Simulation summary

crystal; case; functional; result
the transition state of the gas-phase silylation PtCl2(CO)2 + SiHCl3 → Pt(SiCl3)Cl(CO)2 + HCl; singlet path, step 2 of 2; ωB97X-D3(BJ); "H–Cl separation for the bond created by the reaction 1.61 Å; Mayer bond order of the H–Cl bond formed in the reaction 0.45"
TS of the protolysis W(NH2)Cl4(g) + NH3(g) → W(NH2)2Cl3(g) + HCl(g); doublet PES; ωB97X-D3(BJ); "forming H–Cl bond length 1.33 Å; Mayer bond order (MBO) of the H–Cl bond being formed 0.83"